Calculated properties

crystal, space group, system, functional, remark, result
4H-SiC, P63mc, "interstitial C, net spin 0 μB at charge +2 and 1 μB at charge +1", DD-r2SCAN, "such barriers missed their lab check, and real ones can be far lower", "Marcus barrier for conduction-band electron capture by the +2 charge state 1.69 eV; classical hole-capture energy barrier from the crossing of the configuration-coordinate curves, initial charge +1 0.15 eV; activation barrier for capture of a hole at charge +1, Marcus model 0.14 eV"
a-SiO2 with 4.1 surface OH sites per nm², -, "gain peak (mostly the symmetric C-H stretch of CH3 bonded to O) in the infrared difference spectrum (after less before, reacting groups only, field normal to the surface, 20 cm-1 line width) of the step O-H* + SiPh(OMe)3 → O-SiPh(OMe)2* + MeOH, 1.5 nm² cell", r2SCAN+rVV10, "such values missed their lab check in r2SCAN+rVV10; one small patch, and a learned potential made the glass; the product may have lower forms", harmonic frequency ω 3013 1/cm
bare Ru(0001) surface, -, "reaction Ta(NMe2)5 → Ta(NMe2)4* + NMe2* (Ta(NMe2)5 = pentakis(dimethylamido)tantalum), 1.01 nm² cell", r2SCAN+rVV10, crowded by its periodic images, dTS(Ta–N) of the bond cleaved in the reaction 2.84 angstrom; lower bound on the imaginary frequency along the reaction coordinate at the transition state 27 1/cm
bare α-Al2O3(0001), -, "surface O atom (bonded to 3 Al, and to Hf of the adsorbate; level with the adsorbate-free surface's top heavy atom) beside the adsorbed product of the step HfCl3* → HfCl2* + Cl* (earlier: HfCl4 dissociates at its bond to Cl), coverage 0.73 per nm²", r2SCAN ΔSCF on r2SCAN+rVV10 geometries, "its lab check passed, but had no case like this; the product may have lower forms", O 1s XPS binding energy referred to the vacuum level of the surface before adsorption and calibrated to a single measured peak 536.74 eV; O 1s chemical shift referenced to the substrate's own O 1s line 1.40 eV; initial-state term of ΔEB(O 1s) relative to the substrate line 1.48 eV; core-hole screening contribution to the O 1s BE shift relative to the substrate signal -0.08 eV
amorphous indium-gallium oxide (2:1 In:Ga), -, "In atom (with a share of the trapped electrons; neighbours O at 2.15, 2.23, 2.24, 2.27 and 2.31 Å; nearest metal In at 2.79 Å; 1.99 Å from the defect) at an O vacancy (charge 0; the missing O was bonded to 3 In and 1 Ga; nearest metals In at 1.7 Å, In at 2.0 Å, Ga at 2.2 Å, In at 2.7 Å and Ga at 3.3 Å)", LAK on r2SCAN geometries, "such values missed their lab check, which had only other elements; a learned potential made the glass; includes a lasting rearrangement of the glass", ¹¹⁵In quadrupolar coupling constant C_Q -135 MHz; asymmetry parameter of the nuclear quadrupole interaction 0.49
monoclinic ordered Sc0.125Al0.875N, Cm, "substitutional Ru impurity at the Al site, an ordered alloy, on the 2a site with 4 N neighbours at a mean 1.91 Å, with the pure elements as reservoirs", HSE06, a hybrid suits this metal reservoir poorly; not checked against measurements, formation energy at the VBM for charge state -1 9.11 eV; formation energy at the VBM for charge state -2 13.04 eV; formation energy at the VBM for charge state -3 18.36 eV
"freestanding (001)-oriented Hf0.5Zr0.5O2 thin film 6 cation layers thick, cut from the ferroelectric orthorhombic Pca2_1 phase", -, "polar axis c, Hf and Zr in alternate planes, with 2 H2O taken up on each face per 26 Å² cell, faces named by its polarization as cut", PBEsol on r2SCAN+rVV10 geometries, "not checked against measurements; the film left that phase as it relaxed, and what it became depends on the search", "slab energy in excess of the bulk crystal and free H2O at 0 K, divided by the total area of both surfaces -0.339 J m-2; relative energy (references: bulk monoclinic P21/c and free H2O, 0 K) -37.4 meV per cation"
gaseous FeBr(CO)3, -, name: bromotricarbonyliron, ωB97M-V//ωB97X-D3(BJ), a ground state's spin is unsure, energy change of the cation on relaxation from the neutral geometry -0.87 eV
amorphous InGaZnO4 with an areal OH density of 6.9 groups/nm², -, "reaction O-H* + O-AlMeCl* → (O)2AlCl* + CH4 (later ligand exchange; following O-H* + AlMe2Cl → O-AlMeCl* + CH4; the grafted Al is bonded to one O and one OH of the surface), 1.16 nm² cell", RPBE//r2SCAN+rVV10, r2SCAN+rVV10 missed its lab check on barriers; one patch of a glass that a learned potential made, activation energy Ea 1.09 eV; reverse barrier height with respect to the products in their adsorbed state 1.05 eV
gaseous ZnEt(nBu), -, name: butyl(ethyl)zinc, ωB97M-V without VV10//ωB97X-D3(BJ), not checked against measurements, isotropic static electronic polarizability 15.2 Å³
CH on Si-terminated t-WSi2(112), -, 1.24 nm² cell, rev-vdW-DF2, the surface itself rearranges, Φ(θ = 4.8 nm⁻²) 4.04 eV; mean Bader charge per adsorbate at 4.8 per nm² -1.79 e; Φ(θ = 6.4 nm⁻²) 3.92 eV; mean Bader charge per adsorbate at 6.4 per nm² -1.80 e; Φ(θ = 8.0 nm⁻²) 4.00 eV; mean Bader charge per adsorbate at 8.0 per nm² -1.80 e
removal of one chlorine atom from an isolated IrCl3(NH2) molecule to leave IrCl2(NH2), -, -, PBE0-D3(BJ)//ωB97X-D3(BJ), not checked against measurements, BDE at 0 K 2.46 eV
polar orthorhombic ZrO2, -, "substitutional F impurity at the O site, on the 4a site with 3 Zr + 1 O neighbours at a mean 2.23 Å", HSE06, the host's gap may be too narrow; this method missed its lab check, (+/0) thermodynamic transition level above the valence band edge 5.14 eV; donor ionization energy (+/0) 0.39 eV
clean Si(001)-2×1, -, "band of the bend of GeH bonded to Ge and two Si (2 modes per cell) at the reacting site after the step PH3(g) → PH2* + H* (at the two atoms of one dimer (bare Ge and bare Ge)), 2.4 nm² cell", PBEsol, not checked against measurements; the product may have lower forms, infrared intensity per cell for polarization perpendicular to the surface 0.2 km/mol
the reaction cyclo[CCH2CH2CCHCH2CH2CH]* + O* → cyclo[CCCH2CH2CCHCH2CH2]* + OH* on Ir(211), -, -, harmonic transition-state theory on r2SCAN+rVV10//rev-vdW-DF2, the same calculation in rev-vdW-DF2 missed its lab check on barriers; a much lower path may exist, "common logarithm of the rate constant of the forward reaction in s⁻¹ per site, at 200 °C and unit coverages -3.9; common logarithm of the rate constant of the forward reaction in s⁻¹ per site, at 300 °C and unit coverages -0.9; common logarithm of the rate constant of the forward reaction in s⁻¹ per site, at 400 °C and unit coverages 1.2; lg(k_rev/s⁻¹) at 300 °C, site-normalised, unit coverages -7.4"
w-Al0.67Sc0.33N with 12.5% Ge and 4.17% compensating vacancies on the cation sublattice, -, "stress-free, one quasi-random Al24Sc16Ge6N48 cell, lowest unconstrained path found for polarization reversal in 48 formula units", PBEsol, not checked against measurements, ΔEsw (switching barrier) 43.6 meV per formula unit
amorphous In-Ga-Zn-O (In:Ga:Zn = 4:2:3), -, "In atom (neighbours O at 2.02, 2.10, 2.16, 2.18 and 2.20 Å; nearest metal Ga at 3.04 Å; 3.14 Å from the defect) at interstitial H (charge 0; as H on metal; nearest metals Zn at 1.8 Å, Ga at 2.6 Å, Zn at 2.8 Å, In at 2.8 Å and In at 3.1 Å)", r2SCAN, a learned potential made the glass; the structure isn't a minimum in HSE06; this form is never the stable one in HSE06, s-orbital spin population in the atom's PAW sphere -0.001 electrons; p-projected spin density integrated over the atomic PAW sphere -0.001 electrons; d spin density integrated over the atom's PAW sphere 0.000 electrons
gaseous MoOCl2(OMe2), -, name: dichloro(dimethyl ether)oxomolybdenum, ωB97M-V//ωB97X-D3(BJ), not checked against measurements, AEA to a weakly bound anionic complex of fragments 1.53 eV
F2 on β-Si3N4(0001) with 6.0 F and 6.0 NH per nm², -, "coverage 0.67 per nm², intact", rev-vdW-DF2//r2SCAN+rVV10, "not checked against measurements; at best metastable, as a reacted form is lower in r2SCAN+rVV10", "adsorption energy, defined as E(adsorbate/surface) − E(surface) − E(free adsorbate) -0.15 eV"
gas-phase reaction Pt(PMe3)4 → Pt(PMe3)3 + PMe3, -, -, ωB97M-V//PBE0-D3(BJ), not checked against measurements, bond dissociation enthalpy (BDE) at 298 K 105.1 kJ/mol; reaction Gibbs free energy at 298 K and 1 bar 43 kJ/mol; reaction Gibbs free energy at 500 K and 1 bar -1 kJ/mol; reaction Gibbs free energy at 700 K and 1 bar -45 kJ/mol
the gas-phase dissociative electron attachment e⁻ + Si(NiPr2) → Si⁻ + NiPr2, -, -, ωB97M-V//ωB97X-D3(BJ), not checked against measurements, thermodynamic threshold (T = 0 K) 2.60 eV
ZrF4 (bulk), C2/c, etch reaction ZrF4(s) + 2 HNMe2(g) → ZrF2(NMe2)2(g) + 2 HF(g), r2SCAN+rVV10, -, net reaction energy per atom removed 4.91 eV
bare Cu(111) surface, -, "reaction pyrrole → C4H4N* + H* (by C-H scission), 0.88 nm² cell, gas at 10 Pa", transition-state theory on rev-vdW-DF2//r2SCAN+rVV10, this method missed its lab check on sticking probabilities; assumes that the H is carried off; with estimated vibrations, "log10 of the site-normalised net rate (s⁻¹) at 150 °C, parallel reactions not considered -7.2; log10 of the site-normalised net rate (s⁻¹) at 250 °C, parallel reactions not considered -5.7; log10 of the site-normalised net rate (s⁻¹) at 350 °C, parallel reactions not considered -4.6; log10 of the site-normalised net rate (s⁻¹) at 450 °C, parallel reactions not considered -3.7"
gas-phase electron-impact dissociative ionization SeH + e⁻ → H⁺ + Se + 2e⁻, -, -, B2GP-PLYP-D3(BJ)//ωB97X-D3(BJ), not checked against measurements, thermodynamic threshold (T = 0 K) 16.68 eV